Within DFT-HSE06, a random alloy of Cd0.633Mg0.367CN2 (R-3m) is found to have a calculated band-gap energy of 3.89 eV.
Within DFT-HSE06, a disordered solid solution of MgₓZn₁₋ₓSe (x = 0.378) (No. 216) is found to have a calculated band-gap energy of 2.85 eV.
Within DFT-HSE06, a disordered solid solution of (InₓLu₁₋ₓ)₂O₃ (x = 0.896) (No. 206) is found to have a calculated band-gap energy of 2.96 eV.
A disordered solid solution of ZnₓMg₁₋ₓAl₂O₄ (x = 0.375) (No. 227) was studied in DFT-HSE06, where its calculated band-gap energy equals 6.60 eV.
A disordered solid solution of CaAl₃GaO₇ (No. 15) was studied in DFT-HSE06, where its calculated band-gap energy equals 5.41 eV.
A disordered solid solution of Cu₂ZnSi₀.₂₅Sn₀.₇₅S₄ (No. 31) was studied in DFT-HSE06, where its calculated band-gap energy equals 1.47 eV.
When Th7Rh3 (P63mc) is measured, the band gap is 0 eV (D10_2, a metal, no gap). Within DFT-r2SCAN, hexagonal Th₇Rh₃ (No. 186) is found to have a calculated band-gap energy of 0.00 eV.
Within r2SCAN+rVV10, rhombohedral BaCa₃I₈ (No. 166) is found to have a calculated band-gap energy of 3.77 eV.
Within DFT-HSE06, a disordered solid solution of CaAl₂.₅Ga₁.₅O₇ (No. 15) is found to have a calculated band-gap energy of 5.21 eV.
tetragonal YbAu₄ (No. 87) was studied in DFT-r2SCAN, where its calculated band-gap energy equals 0.00 eV.
A disordered solid solution of MoₓCr₁₋ₓTe₂ (x = 0.75) (No. 194) was studied in DFT-HSE06, where its calculated band-gap energy equals 0.37 eV.
Within DFT-HSE06, a disordered solid solution of GaSe₁₋ₓSₓ (x = 0.75) (No. 194) is found to have a calculated band-gap energy of 2.24 eV.
Within DFT-r2SCAN, tetragonal TbRh₂B₂C (No. 139) (remark: 4f levels left out) is found to have a calculated band-gap energy of 0.00 eV.
cubic Y₆Zn₂₃P (No. 225) was studied in DFT-r2SCAN, where its calculated band-gap energy equals 0.00 eV.
Within DFT-HSE06, a disordered solid solution of SnₓSi₁₋ₓO₂ (x = 0.929) (No. 136) is found to have a calculated band-gap energy of 2.85 eV.
A random alloy of B0.875Ga0.125N (P63/mmc) was studied in DFT-HSE06 (remark: The cell didn't keep the structure that is given, since its atoms moved up to 1.2 Å from their sites, so its values are those of a distorted form), where its calculated band-gap energy equals 5.19 eV.
Within DFT-HSE06, a disordered solid solution of SnₓS₁₋ₓO₂ (x = 0.619) (No. 136) (remark: The cell didn't keep the structure that is given, since its atoms moved up to 1.0 Å from their sites, so its values are those of a distorted form; Its mixing energy is beyond any such alloy's, so the calculation probably failed) is found to have a calculated band-gap energy of 1.63 eV.
A disordered solid solution of HgₓGe₁₋ₓTe (x = 0.733) (No. 216) was studied in DFT-HSE06 (remark: The cell didn't keep the structure that is given, since its atoms moved up to 1.0 Å from their sites and it was strained by 5%, so its values are those of a distorted form), where its calculated band-gap energy equals 0.90 eV.
A disordered solid solution of MoₓCr₁₋ₓSi₂ (x = 0.5) (No. 180) was studied in DFT-HSE06, where its calculated band-gap energy equals 0.99 eV.
A disordered solid solution of MoₓW₁₋ₓSe₂ (x = 0.111) (No. 194) was studied in DFT-HSE06, where its calculated band-gap energy equals 1.48 eV.
Within r2SCAN+rVV10, hexagonal Fe₂Ga₂S₅ (No. 194) is found to have a calculated band-gap energy of 0.00 eV.
A random alloy of GdV0.75Fe0.25O3 (Pnma) was studied in DFT-HSE06, where its calculated band-gap energy equals 2.16 eV.
A disordered solid solution of AlₓGa₁₋ₓP (x = 0.892) (No. 216) was studied in DFT-HSE06, where its calculated band-gap energy equals 2.28 eV.
Within DFT-HSE06, a disordered solid solution of PbSe₁₋ₓSₓ (x = 0.622) (No. 225) is found to have a calculated band-gap energy of 0.77 eV.
A disordered solid solution of MgₓZn₁₋ₓSiN₂ (x = 0.375) (No. 33) was studied in DFT-HSE06, where its calculated band-gap energy equals 5.04 eV.
Within DFT-r2SCAN, Sc8C4N (R-3m) is found to have a calculated band-gap energy of 0.00 eV.
AgSb (Cmcm) was studied in r2SCAN+rVV10, where its calculated band-gap energy equals 0.00 eV.
Within DFT-HSE06, a disordered solid solution of CaₓMg₁₋ₓO (x = 0.369) (No. 225) is found to have a calculated band-gap energy of 5.89 eV.
A disordered solid solution of RuSi₁₋ₓHfₓ (x = 0.5) (No. 221) was studied in DFT-HSE06, where its calculated band-gap energy equals 0.38 eV.
Within DFT-r2SCAN, orthorhombic Sc₅As₄Te (No. 71) is found to have a calculated band-gap energy of 0.00 eV.
rhombohedral TlSrSeCl (No. 160) was studied in r2SCAN+rVV10, where its calculated band-gap energy equals 2.82 eV.
A disordered solid solution of Ca₂.₅Sr₁.₅IrO₆ (No. 167) was studied in DFT-HSE06, where its calculated band-gap energy equals 1.34 eV.